HSE06 predicts that SbF₃ (antimony trifluoride) (Pnma) has a calculated least direct gap of 6.30 eV. PBEsol gives ZrCrB₄ (Cmmm) a volume of 8.8 Å³ per atom. r2SCAN predicts that La₂S (R3̄m) has a density of 5.22 g/cm³ and a states at Fermi level of 0.855 per eV per atom. r2SCAN predicts that Cs₂TlAlF₆ (Fm3̄m) has a formation energy of -3.21 eV per atom. r2SCAN predicts that CaPb₂O₃ (Immm) has an electronic permittivity of 7.94, a lowest optical vibration of -234 cm⁻¹ and a highest vibration at Γ, with the longitudinal shift of 436 cm⁻¹. r2SCAN predicts that AgSeF₅ (P4) has a density-of-states mass of the electrons of 2.04 mₑ, an electron mass in the lightest direction of 0.50 mₑ, an electron mass in the heaviest direction of 4.08 mₑ, an electrons' distance to the next band at their edge of 1.83 eV, a density-of-states mass of the holes in r2SCAN of 2.47 mₑ and a hole mass in the lightest direction of 0.82 mₑ. linear response in r²SCAN predicts that SrAl₂Si₂ (I4/mmm) has an electron-phonon coupling λ of 0.25. r²SCAN+rVV10 gives LiSi₂P₅ (P2₁/m) a density of 2.26 g/cm³, an energy above competing phases of 48 meV/atom and a cohesive energy of 3.88 eV/atom. r2SCAN gives LaCo2NiB2 (Cmmm) a resistivity at 300 K of 17.1 μΩ cm. r²SCAN+rVV10 gives BaAuTeF (Cmme) a calculated band gap of 1.89 eV. PBEsol predicts that K4Au6S5 (P-62c) has a net magnetic moment of 0.00 μB per atom. r2SCAN predicts that K₄BeP₂ (R3̄m) has a calculated band gap of 1.55 eV.